{"compound": "gaseous RuBr3", "method": "PBE0-D3(BJ)", "shortest Ru-Br distance (centre to ligand) [Å]": 2.303, "longest Ru-Br distance (centre to ligand) [Å]": 2.340, "intrinsic atomic orbital charge on the central Ru [e]": 0.81, "Bader charge on the central Ru [e]": 0.96}